Simulation summary

hexagonal Be$_{3}$Pt$_{6}$Sc (P6$_{3}$mc, No. 186) by DFT-r2SCAN => ΔE$_{f}$ -0.66 eV atom⁻¹
CaCdAs2 (P21/m) by r²SCAN+rVV10 => ΔE$_{f}$ -0.72 eV atom⁻¹